According to SevenNet-0 (machine-learned potential), Hf1 Mg1 O6 Sc2 (R3) has a ΔH<sub>f</sub> of -3.39 eV/atom. According to PBEsol on HSE06 bands+SOC, As1 B1 Ga1 N1 (P-6m2) has an electron mobility averaged over all directions at 300 K of 1548 cm2/V·s, an electron mobility (⊥ c, 300 K) of 2206 cm2/V·s, a μ<sub>e</sub>,∥c (300 K) of 232.9 cm2/V·s, a mean electron mobility in the plane of strain at 300 K of 2206 cm2/V·s, a μ<sub>e</sub>,⊥(300 K) along the strain-plane normal of 232.9 cm2/V·s and a μ<sub>p</sub> at 300 K (isotropic average) of 725.6 cm2/V·s. At the r2SCAN level, 8H-SiC (-3% [1-100] uniaxial strain) shows a lattice parameter a of 3.016 angstrom, a lattice constant c of 20.18 angstrom, a calculated density of 3.292 g/cm^3, a mean nearest-neighbour distance of 1.856 angstrom, a shortest Si–neighbor distance in the first coordination shell of 1.855 angstrom and a longest Si bond length in the first coordination shell of 1.890 angstrom. Measurements on unstrained SiC (4-layer polytype, P63mc) find a density of 3.2 g/cm³ (ceramic, sintered, mixed 4H/6H, powder with 1.69 wt% O). Measurements on unstrained SiC (8H, P63mc) find a = 3.079, c = 20.147 Å. At the PBEsol level, In1 Pt1 Zn2 (I-4m2) shows an average volume per atom of 15.7 A^3/atom.